First-principles data

- GaN, Mn atom occupying a Ga lattice site paired with a N monovacancy, total spin moment of 4 μB in the +3 charge state and 3 μB in the +2 charge state: DD-r²SCAN + one-dimensional multiphonon theory with HSE06 coupling (remark: a lower electronic state was found; the repulsion is overstated; such values missed their lab check badly, and real capture can be far faster) direct multiphonon capture cross-section at 300 K (hole capture at charge +2) 3.4e-19 cm²
- orthorhombic HfO2 (Pca2_1), C atom occupying an O lattice site, O site with 4 Hf ligands, mean bond length 2.18 Å, net spin moment 1 μB when the charge is -1 and 0 μB when it is -2: r²SCAN + one-dimensional multiphonon theory with HSE06 coupling (remark: such values missed their lab check badly, and real capture can be far faster) direct multiphonon capture cross-section at 300 K (electron capture at charge -1) 2.9e-23 cm²
- Si2N2O (Cmc21), Mn on Si's site, net spin 2 μB at charge +1 and 3 μB at charge 0: r²SCAN + one-dimensional multiphonon theory with HSE06 coupling (remark: from an extrapolated curve; such values missed their lab check badly, and real capture can be far faster) direct multiphonon capture cross-section at 300 K (hole capture at charge 0) 1.4e-15 cm²
- 4H-SiC (P6_3mc), As atom occupying a Si lattice site paired with a Si monovacancy, Si h site and Si k site, spin polarization 1 μB at q=-2, 0 μB at q=-3, metastable atomic arrangement at q=-2: DD-r²SCAN + one-dimensional multiphonon theory with HSE06 coupling (remark: such values missed their lab check badly, and real capture can be far faster) direct multiphonon capture cross-section at 300 K (electron capture at charge -2) 2.4e-20 cm²
- GaAs, C atom occupying an As lattice site paired with a Ga monovacancy, total spin moment of 2 μB in the -2 charge state and 1 μB in the -3 charge state: r²SCAN + one-dimensional multiphonon theory with HSE06 coupling (remark: the pair isn't bound at some charges; from an extrapolated curve; other routes probably dominate; such values missed their lab check badly, and real capture can be far faster) direct multiphonon capture cross-section at 300 K (hole capture at charge -3) 3.4e-20 cm²
- h-BN (P6_3/mmc), C atom occupying a N lattice site, total spin moment of 0 μB in the +1 charge state and 1 μB in the 0 charge state: DD-r²SCAN + one-dimensional multiphonon theory with HSE06 coupling (remark: such values missed their lab check badly, and real capture can be far faster) direct multiphonon capture cross-section at 300 K (hole capture at charge 0) 2.2e-15 cm²
- monoclinic ZrO2 (P21/c), As on Zr's site, net spin 1 μB at charge 0 and 0 μB at charge -1: HISS + one-dimensional multiphonon theory with HSE06 coupling (remark: one charge is never the lowest (negative U); the host also self-traps holes; other routes probably dominate; such values missed their lab check badly, and real capture can be far faster) direct multiphonon capture cross-section at 300 K (hole capture at charge -1) 9.8e-18 cm²
- cubic BAs (F-43m), Cu atom occupying a B lattice site, total spin moment of 2 μB in the 0 charge state and 1 μB in the -1 charge state: DD-r²SCAN + one-dimensional multiphonon theory with HSE06 coupling (remark: the spin is unsure; from an extrapolated curve; other routes probably dominate; such values missed their lab check badly, and real capture can be far faster) direct multiphonon capture cross-section at 300 K (hole capture at charge -1) 4.9e-18 cm²
- low quartz (SiO2), C atom occupying a Si lattice site paired with a F atom occupying an O lattice site, spin state with total moment 0 μB for defect charge +1 and 1 μB for defect charge 0, metastable form of the defect at charge +1: r²SCAN + one-dimensional multiphonon theory with HSE06 coupling (remark: it has rearranged away from the named sites; the carrier changes its orbital on the way; such values missed their lab check badly, and real capture can be far faster) direct multiphonon capture cross-section at 300 K (hole capture at charge 0) 2.7e-19 cm²
- AlN, Mg atom occupying an Al lattice site paired with an Al monovacancy, total spin moment of 2 μB in the 0 charge state and 3 μB in the -1 charge state: HSE06 + one-dimensional multiphonon theory (remark: the spin is unsure; may be a broken-symmetry spin state; other routes probably dominate; such values missed their lab check badly, and real capture can be far faster) direct multiphonon capture cross-section at 300 K (hole capture at charge -1) 1.2e-17 cm², direct multiphonon capture cross-section at 150 K (hole capture at charge -1) 1.3e-17 cm², direct multiphonon capture cross-section at 450 K (hole capture at charge -1) 1.7e-17 cm², direct multiphonon capture coefficient at 300 K (hole capture at charge -1) 1.1e-10 cm³/s, activation energy of the capture cross-section near 300 K (hole capture at charge -1) 0.01 eV
- cubic Y2O3 (Ia-3), Co on Y's site, on the Y site with 6 O neighbours at a mean 2.28 Å, net spin 4 μB at charge 0 and 3 μB at charge -1: r²SCAN + one-dimensional multiphonon theory with HSE06 coupling (remark: the carrier changes its orbital on the way; a real capture probably passes through an excited state; such values missed their lab check badly, and real capture can be far faster) direct multiphonon capture cross-section at 300 K (electron capture at charge 0) 1.7e-24 cm²
- rutile SnO2 (P4_2/mnm), Hg atom occupying a Sn lattice site, total spin moment of 1 μB in the +1 charge state and 2 μB in the 0 charge state: r²SCAN + one-dimensional multiphonon theory with HSE06 coupling (remark: one charge would lose its carrier to a band; the carrier changes its orbital on the way; from an extrapolated curve; other routes probably dominate; such values missed their lab check badly, and real capture can be far faster) direct multiphonon capture cross-section at 300 K (hole capture at charge 0) 2.5e-21 cm²
- rutile GeO2 (P42/mnm), Pd on Ge's site, net spin 0 μB at charge 0 and 1 μB at charge -1: DD-r²SCAN + one-dimensional multiphonon theory with HSE06 coupling (remark: from an extrapolated curve; such values missed their lab check badly, and real capture can be far faster) direct multiphonon capture cross-section at 300 K (electron capture at charge 0) 7.3e-16 cm²
- α-Al2O3, Y atom occupying an Al lattice site paired with an O monovacancy, total spin moment of 1 μB in the +3 charge state and 0 μB in the +2 charge state: DD-r²SCAN + one-dimensional multiphonon theory with HSE06 coupling (remark: the repulsion is overstated; such values missed their lab check badly, and real capture can be far faster) direct multiphonon capture cross-section at 300 K (hole capture at charge +2) 1.1e-20 cm²
- CuAu-I ordered InGaAs2 (P-4m2), Ta atom occupying a Ga lattice site, total spin moment of 0 μB in the +2 charge state and 1 μB in the +1 charge state: HSE06 + one-dimensional multiphonon theory (remark: other routes probably dominate; such values missed their lab check badly, and real capture can be far faster) direct multiphonon capture cross-section at 300 K (electron capture at charge +2) 3.5e-18 cm², direct multiphonon capture cross-section at 150 K (electron capture at charge +2) 2.2e-19 cm², direct multiphonon capture cross-section at 450 K (electron capture at charge +2) 1.9e-17 cm², direct multiphonon capture coefficient at 300 K (electron capture at charge +2) 2.1e-10 cm³/s, activation energy of the capture cross-section near 300 K (electron capture at charge +2) 0.11 eV, direct multiphonon capture cross-section at 300 K (hole capture at charge +1) 9.1e-20 cm²
- ZnO, vanadium atom occupying a Zn lattice site, total spin moment of 0 μB in the +3 charge state and 1 μB in the +2 charge state: r²SCAN + one-dimensional multiphonon theory with HSE06 coupling (remark: from an extrapolated curve; other routes probably dominate; depends on where the coupling is taken; such values missed their lab check badly, and real capture can be far faster) direct multiphonon capture cross-section at 300 K (electron capture at charge +3) 2.2e-17 cm²
- tetragonal SrTiO3, Ni atom occupying a Ti lattice site, total spin moment of 1 μB in the -1 charge state and 2 μB in the -2 charge state: DD-r²SCAN + one-dimensional multiphonon theory with HSE06 coupling (remark: one charge is never the lowest (negative U); the carrier changes its orbital on the way; depends on the cell's size; may include a distortion of the host itself; from an extrapolated curve; other routes probably dominate; such values missed their lab check badly, and real capture can be far faster) direct multiphonon capture cross-section at 300 K (hole capture at charge -2) 3.2e-15 cm²
- Si, F interstitial paired with an O interstitial, spin state with total moment 1 μB for defect charge 0 and 0 μB for defect charge -1, metastable form of the defect at charge 0: DD-r²SCAN + one-dimensional multiphonon theory with HSE06 coupling (remark: one charge is never the lowest (negative U); such values missed their lab check badly, and real capture can be far faster) direct multiphonon capture cross-section at 300 K (electron capture at charge 0) 3.4e-16 cm²
- ZnSe, P atom occupying a Se lattice site, total spin moment of 1 μB in the 0 charge state and 0 μB in the -1 charge state: r²SCAN + one-dimensional multiphonon theory with HSE06 coupling (remark: depends on the cell's size; from an extrapolated curve; near or past the s-wave limit, so it only shows fast capture; such values missed their lab check badly, and real capture can be far faster) direct multiphonon capture cross-section at 300 K (hole capture at charge -1) 3.2e-13 cm²
- monoclinic InGaZnO4 (P2/m), F atom occupying an O lattice site paired with a W atom occupying an In lattice site, cation-ordered cell, In site with 6 O neighbours (mean In–O 2.19 Å), O site with 1 Ga + 3 In neighbours (mean 2.15 Å), total moment 1 μB at q = +3 and 2 μB at q = +2: HISS + one-dimensional multiphonon theory with HSE06 coupling (remark: the pair isn't bound at some charges; other routes probably dominate; such values missed their lab check badly, and real capture can be far faster) direct multiphonon capture cross-section at 300 K (electron capture at charge +3) 1.4e-15 cm²
- MgO, Cd atom occupying a Mg lattice site, total spin moment of 1 μB in the +1 charge state and 0 μB in the 0 charge state: DD-r²SCAN + one-dimensional multiphonon theory with HSE06 coupling (remark: from an extrapolated curve; such values missed their lab check badly, and real capture can be far faster) direct multiphonon capture cross-section at 300 K (hole capture at charge 0) 4.9e-17 cm²
- monoclinic Ga2O3, Zn atom occupying a Ga lattice site, on Ga bonded to 4 O at 1.84 Å on average, magnetization 1 μB per cell at charge 0 and 0 μB per cell at charge -1, not the lowest-energy form at charge -1: r²SCAN + one-dimensional multiphonon theory with HSE06 coupling (remark: the host also self-traps holes; from an extrapolated curve; near or past the s-wave limit, so it only shows fast capture; such values missed their lab check badly, and real capture can be far faster) direct multiphonon capture cross-section at 300 K (hole capture at charge -1) 2.6e-14 cm²
- hexagonal La2O3 (P-3m1), Co atom occupying a La lattice site, total spin moment of 2 μB in the -2 charge state and 1 μB in the -3 charge state: r²SCAN + one-dimensional multiphonon theory with HSE06 coupling (remark: it has rearranged away from the named sites; a real capture probably passes through an excited state; other routes probably dominate; such values missed their lab check badly, and real capture can be far faster) direct multiphonon capture cross-section at 300 K (electron capture at charge -2) 2.5e-22 cm²
- beta-Si3N4 (P63/m), Al on Si's site next to Si on N's site, on the N site with 3 Si neighbours at a mean 1.73 Å, net spin 0 μB at charge +2 and 1 μB at charge +1: r²SCAN + one-dimensional multiphonon theory with HSE06 coupling (remark: it has rearranged away from the named sites; one charge is never the lowest (negative U); from an extrapolated curve; other routes probably dominate; such values missed their lab check badly, and real capture can be far faster) direct multiphonon capture cross-section at 300 K (electron capture at charge +2) 5.6e-24 cm²
- rutile TiO2 (P42/mnm), Ni on Ti's site, net spin 1 μB at charge -1 and 2 μB at charge -2: DD-r²SCAN + one-dimensional multiphonon theory with HSE06 coupling (remark: depends on the cell's size; the host also self-traps holes; other routes probably dominate; such values missed their lab check badly, and real capture can be far faster) direct multiphonon capture cross-section at 300 K (hole capture at charge -2) 2.3e-18 cm²